compound; system; functional; remark; result
amorphous SiO2 surface bearing 4.1 OH groups per nm²; "(benzene)(1,3-cyclohexadiene)ruthenium adsorbed on a full inhibitor layer of (dimethylamino)trimethylsilane (bound by SiMe3(NMe2) + H* → SiC3H9* + C2H7N; 2.8 per nm²), simulation cell cross-section 1.45 nm²"; transition-state theory on optB88-vdW//r2SCAN+rVV10; "not checked against measurements; one patch of a glass that a learned potential made; the slab has a lower form; with estimated vibrations"; "Arrhenius Ea for molecular desorption at 250 °C 0.74 eV; 150 °C rate constant for desorption as the intact molecule, as log10(k/s⁻¹) 9.1; 250 °C rate constant for desorption as the intact molecule, as log10(k/s⁻¹) 10.8; 350 °C rate constant for desorption as the intact molecule, as log10(k/s⁻¹) 11.9"
amorphous TiO2 surface bearing 4.1 OH groups per nm²; "tetrakis(dimethylamido)hafnium adsorbed on a full inhibitor layer of bis(dimethylamino)dimethylsilane (bound by SiMe2(NMe2)2 + H* → SiC4H12N* + C2H7N; 2.0 per nm²), less one molecule per cell,, simulation cell cross-section 1.46 nm²"; transition-state theory on rev-vdW-DF2//r2SCAN+rVV10; "not checked against measurements; one patch of a glass that a learned potential made; with estimated vibrations"; "Arrhenius Ea for molecular desorption at 250 °C 1.51 eV; 150 °C rate constant for desorption as the intact molecule, as log10(k/s⁻¹) 4.9; 250 °C rate constant for desorption as the intact molecule, as log10(k/s⁻¹) 8.4; 350 °C rate constant for desorption as the intact molecule, as log10(k/s⁻¹) 10.7"
amorphous Si3N4 with 4.3 NH2 and 4.3 NH per nm²; "bis(ethylcyclopentadienyl)ruthenium adsorbed on a full inhibitor layer of butyltrihydroxysilane (bound by Si(nBu)(OH)3 + NH2* → SiC4H11O3* + NH3; 3.4 per nm²), less one molecule per cell,, 1.16 nm² cell"; transition-state theory on HSE06-D3(BJ)//r2SCAN+rVV10; "not checked against measurements; one patch of a glass that a learned potential made; the reference layer relaxed to a lower form; the slab has a lower form; with estimated vibrations"; "Arrhenius Ea for molecular desorption at 250 °C 1.17 eV; 150 °C rate constant for desorption as the intact molecule, as log10(k/s⁻¹) 4.2; 250 °C rate constant for desorption as the intact molecule, as log10(k/s⁻¹) 6.9; 350 °C rate constant for desorption as the intact molecule, as log10(k/s⁻¹) 8.7"
bare Cu(111); "(cyclopentadienyl)tris(dimethylamido)hafnium adsorbed on a full inhibitor layer of acetylacetone (enol) (bound by Hacac → C5H7O2* + ½ H2; 2.7 per nm²), less one molecule per cell,, 1.48 nm² cell"; transition-state theory on r2SCAN+rVV10; "not checked against measurements; with estimated vibrations"; "Arrhenius Ea for molecular desorption at 250 °C 1.02 eV; log10 of the prefactor of molecular desorption in s⁻¹ at 250 °C 19.1; 150 °C rate constant for desorption as the intact molecule, as log10(k/s⁻¹) 6.9; 250 °C rate constant for desorption as the intact molecule, as log10(k/s⁻¹) 9.2; 350 °C rate constant for desorption as the intact molecule, as log10(k/s⁻¹) 10.8"
bare TiN(100); "MoO2Cl2 adsorbed on a full inhibitor layer of trimethoxy(phenyl)silane (bound by SiPh(OMe)3 → SiC8H11O2* + CH3O*; 1.1 per nm²), 1.78 nm² cell"; transition-state theory on rev-vdW-DF2//r2SCAN+rVV10; "not checked against measurements; its electronic state is in doubt; with estimated vibrations"; "Arrhenius Ea for molecular desorption at 400 °C 4.38 eV; 250 °C rate constant for desorption as the intact molecule, as log10(k/s⁻¹) -23.1; 400 °C rate constant for desorption as the intact molecule, as log10(k/s⁻¹) -13.7; 550 °C rate constant for desorption as the intact molecule, as log10(k/s⁻¹) -7.7"
Ru(0001) (clean surface); "dichlorobis(cyclopentadienyl)hafnium adsorbed on a full inhibitor layer of acetylacetone (enol) (bound by Hacac → C5H7O2* + ½ H2; 2.5 per nm²), simulation cell cross-section 1.57 nm²"; transition-state theory on optB88-vdW//r2SCAN+rVV10; "not checked against measurements; with estimated vibrations"; "Arrhenius Ea for molecular desorption at 250 °C 1.01 eV; 150 °C rate constant for desorption as the intact molecule, as log10(k/s⁻¹) 5.6; 250 °C rate constant for desorption as the intact molecule, as log10(k/s⁻¹) 7.9; 350 °C rate constant for desorption as the intact molecule, as log10(k/s⁻¹) 9.5"
amorphous Al2O3 surface bearing 7.2 OH groups per nm²; FC6H4NH2 adsorbed, simulation cell cross-section 1.11 nm²; transition-state theory on ωB97M-V//r2SCAN+rVV10; "not checked against measurements; one patch of a glass that a learned potential made; the slab has a lower form"; "Arrhenius Ea for molecular desorption at 250 °C 1.40 eV; 150 °C rate constant for desorption as the intact molecule, as log10(k/s⁻¹) 1.7; 250 °C rate constant for desorption as the intact molecule, as log10(k/s⁻¹) 4.9; 350 °C rate constant for desorption as the intact molecule, as log10(k/s⁻¹) 7.0; 450 °C rate constant for desorption as the intact molecule, as log10(k/s⁻¹) 8.6"
Mo(110) (clean surface); "trimethylindium adsorbed on a full inhibitor layer of aniline (bound by aniline → C6H6N* + ½ H2; 2.6 per nm²), less one molecule per cell,, simulation cell cross-section 1.54 nm²"; transition-state theory on optB88-vdW//r2SCAN+rVV10; "not checked against measurements; with estimated vibrations"; "Arrhenius Ea for molecular desorption at 250 °C 1.97 eV; 150 °C rate constant for desorption as the intact molecule, as log10(k/s⁻¹) -4.8; 250 °C rate constant for desorption as the intact molecule, as log10(k/s⁻¹) -0.3; 350 °C rate constant for desorption as the intact molecule, as log10(k/s⁻¹) 2.8"
amorphous HfO2 surface bearing 6.7 OH groups per nm²; CF3COOH adsorbed, simulation cell cross-section 1.19 nm²; transition-state theory on HSE06-D3(BJ)//r2SCAN+rVV10; "not checked against measurements; one patch of a glass that a learned potential made"; "Arrhenius Ea for molecular desorption at 250 °C 1.04 eV; 150 °C rate constant for desorption as the intact molecule, as log10(k/s⁻¹) 5.8; 250 °C rate constant for desorption as the intact molecule, as log10(k/s⁻¹) 8.2; 350 °C rate constant for desorption as the intact molecule, as log10(k/s⁻¹) 9.8; 450 °C rate constant for desorption as the intact molecule, as log10(k/s⁻¹) 10.9"
amorphous Ta2O5 surface bearing 4.7 OH groups per nm²; tricarbonyl(1,3-cyclohexadiene)ruthenium adsorbed, simulation cell cross-section 1.27 nm²; transition-state theory on ωB97M-V//r2SCAN+rVV10; "not checked against measurements; one patch of a glass that a learned potential made; the slab has a lower form"; "Arrhenius Ea for molecular desorption at 250 °C 1.04 eV; 150 °C rate constant for desorption as the intact molecule, as log10(k/s⁻¹) 5.9; 250 °C rate constant for desorption as the intact molecule, as log10(k/s⁻¹) 8.3; 350 °C rate constant for desorption as the intact molecule, as log10(k/s⁻¹) 9.9; 450 °C rate constant for desorption as the intact molecule, as log10(k/s⁻¹) 11.0"
hydroxylated m-ZrO2(-111) with 4.5 × 10¹⁴ bridging OH/cm²; "bis(ethylcyclopentadienyl)ruthenium adsorbed on a full inhibitor layer of trimethoxy(propyl)silane (bound by Si(nPr)(OMe)3 + H* → SiC5H13O2* + CH4O; 2.3 per nm²), less one molecule per cell,, simulation cell cross-section 1.33 nm²"; transition-state theory on rev-vdW-DF2//r2SCAN+rVV10; "not checked against measurements; with estimated vibrations"; "Arrhenius Ea for molecular desorption at 250 °C 0.91 eV; 150 °C rate constant for desorption as the intact molecule, as log10(k/s⁻¹) 7.4; 250 °C rate constant for desorption as the intact molecule, as log10(k/s⁻¹) 9.5; 350 °C rate constant for desorption as the intact molecule, as log10(k/s⁻¹) 10.9"
W(110) (clean surface); "HfCl4 adsorbed on a full inhibitor layer of hexanethiol (bound by HexSH → C6H13S* + ½ H2; 6.1 per nm²), less one molecule per cell,, simulation cell cross-section 1.48 nm²"; transition-state theory on r2SCAN+rVV10; "not checked against measurements; the reference layer relaxed to a lower form; with estimated vibrations"; "Arrhenius Ea for molecular desorption at 250 °C 0.36 eV; log10 of the prefactor of molecular desorption in s⁻¹ at 250 °C 16.5; 150 °C rate constant for desorption as the intact molecule, as log10(k/s⁻¹) 12.2; 250 °C rate constant for desorption as the intact molecule, as log10(k/s⁻¹) 13.0"
amorphous MoO3 with 4.1 OH per nm² (a model of molybdenum's native oxide); tetraisopropoxohafnium adsorbed, 1.46 nm² cell; transition-state theory on optB88-vdW//r2SCAN+rVV10; "not checked against measurements; includes a rearrangement of the surface; one patch of a glass that a learned potential made"; "Arrhenius Ea for molecular desorption at 250 °C 2.11 eV; 150 °C rate constant for desorption as the intact molecule, as log10(k/s⁻¹) -3.4; 250 °C rate constant for desorption as the intact molecule, as log10(k/s⁻¹) 1.4; 350 °C rate constant for desorption as the intact molecule, as log10(k/s⁻¹) 4.6; 450 °C rate constant for desorption as the intact molecule, as log10(k/s⁻¹) 7.0"
amorphous Si2N2O with 1.7 NH2, 3.4 OH and 3.4 NH per nm²; HfCl4 adsorbed, 1.18 nm² cell; transition-state theory on ωB97M-V//r2SCAN+rVV10; "not checked against measurements; includes a surface proton's move; one patch of a glass that a learned potential made; the slab has a lower form"; "Arrhenius Ea for molecular desorption at 250 °C 1.80 eV; 150 °C rate constant for desorption as the intact molecule, as log10(k/s⁻¹) -3.6; 250 °C rate constant for desorption as the intact molecule, as log10(k/s⁻¹) 0.5; 350 °C rate constant for desorption as the intact molecule, as log10(k/s⁻¹) 3.3; 450 °C rate constant for desorption as the intact molecule, as log10(k/s⁻¹) 5.3"